{"compound": "V3Cr3Mn2", "space_group": "Pmmm", "method": "r²SCAN", "lattice parameter a [Å]": 4.031, "b lattice parameter [Å]": 4.054, "cell parameter along the c axis [Å]": 5.714}